Q: What does r²SCAN give for AgZn4Al in No. 216?
A: The average Bader volume per Ag atom is 18.8 Å^3, the average Bader volume per Zn atom is 14.3 Å^3 and the average Bader volume per Al atom is 14.9 Å^3.

Task: estimate the r²SCAN result for NiPd2Te4 in No. 12.
Answer: average Bader volume per Ni atom 12.4 Å^3, average Bader volume per Pd atom 18.1 Å^3 and average Bader volume per Te atom 26.8 Å^3

Task: estimate the r²SCAN result for Na2RhH2F8 in No. 12.
Answer: average Bader volume per Na atom 8.1 Å^3, average Bader volume per Rh atom 10.6 Å^3, average Bader volume per H atom 0.9 Å^3 and average Bader volume per F atom 14.7 Å^3

Task: estimate the r²SCAN result for Ca2CuAlO5 in No. 46.
Answer: average Bader volume per Ca atom 11.3 Å^3, average Bader volume per Cu atom 7.5 Å^3, average Bader volume per Al atom 3.6 Å^3 and average Bader volume per O atom 14.2 Å^3